- silicon(IV) oxide (space group I4_1/amd, #141), pressurized to 1.5 GPa: non-SCC DFTB (tight binding) enthalpy relative to the Fd-3m phase 209.4 meV atom⁻¹